HSE predicts that Co2Ag2Cu [C2/m, no. 12] (remark: doubtful: it includes the strain energy of another functional's geometry) has a formation energy of 0.18 eV per atom.